Calculated properties

Calculations on Au₃Bi₃In₂Sn (space group P3m1) (+1% (0001) biaxial strain) with PBE yield a perpendicular strain ε_⊥ along the (0001) normal of -1.254 %.